- beryllium solute at the Σ3[11̄0](112) symmetrical tilt grain boundary in body-centered cubic molybdenum, substituting on the most open Mo site, one solute atom per 0.73 nm²: r²SCAN (remark: this method missed its lab check) impurity segregation energy with respect to the substitutional position in bulk Mo (negative = attractive) 0.14 eV